DFT results

crystal  system  theory  remark  core-level Ga 2p3/2 binding-energy shift (relative to the substrate's own line) [eV]
clean GaN(10-10) slab  surface Ga atom (bonded to 3 N, and to S of the adsorbate; 0.1 Å below the adsorbate-free surface's top heavy atom) beside intact adsorbed EtSH, coverage 1.01 per nm²  HSE06 ΔSCF on r²SCAN+rVV10 geometries  its lab check passed, but had no case like this; at best metastable, as a reacted form is lower  0.42